First-principles data

A potassium substitutional on silicon in Ni2Si in Pnma (chemical-potential range limited by precipitation of the pure elements or by vacancies forming spontaneously, without other compounds as competing phases) was studied in r²SCAN (remark: not checked against measurements), where its dissolution energy of K from bulk K (Ni-rich) equals 4.61 eV and its dissolution energy of K from bulk K (Si-rich) equals 6.19 eV. A rhenium interstitial in NbB2 in P6/mmm was studied in RPBE on r2SCAN geometries (remark: not checked against measurements; it pushes an atom of B off its site), where its dissolution energy of Re, referenced to bulk Re equals 8.36 eV.